Simulation summary

[r2SCAN, of the electrons alone, at long wavelengths] ZnBe(SeCN)4 [P-4, #81]: refractive index = 1.733, refractive index anisotropy (Δn) = 0.193